## Sr3MgSn3 (20-1) (C2/m)
RPBE results
RPBE-calculated nitrogen adsorption energy ΔE_N*: 0.65 eV